Simulation summary

Formula  System  Theory  Remark  Result
amorphous In-Si-Zn oxide (In:Si:Zn = 3:1:2)  -  DD-PBE0  a learned potential made the glass; not checked against measurements; larger cells give narrower gaps  calculated band gap including tail states 3.53 eV
gas-phase dissociative electron attachment e⁻ + Zr(OiPr) → Zr + OiPr⁻  -  r2SCAN-D4//ωB97X-D3(BJ)  not checked against measurements; an atom's spin-orbit lowering may be too small  thermochemical threshold Eth(0 K) 3.13 eV
O-deficient monoclinic Hf0.75Zr0.25O2 (P21/c) with 4.69% of O sites vacant and uncompensated  fully relaxed, single Hf24Zr8O61 SQS  HSE06 on r2SCAN+rVV10 geometries  not checked against measurements  E − E_Pca2_1 -54.7 meV per formula unit
amorphous phase of In-Ga-Zn-O with 1:3:2 cation stoichiometry  H atom (neighbours Zn at 1.63 Å (which has 3 O), Ga at 1.77 Å (5 O); nearest O at 2.52 and 2.61 Å) at an O vacancy holding one H (charge -1; as H on metal; the missing O was bonded to 1 In, 1 Ga and 2 Zn; nearest metals Ga at 1.5 Å, Zn at 1.9 Å, Zn at 2.6 Å, In at 2.7 Å and Ga at 3.6 Å)  LAK on r2SCAN geometries  such values missed their lab check, which had only other elements; a learned potential made the glass; it may ionize in a larger cell; metals trap two of the electrons, and in HSE06 such forms are almost never as stable as charge +1  ²H quadrupole coupling constant C_Q 0.071 MHz; ηQ 0.27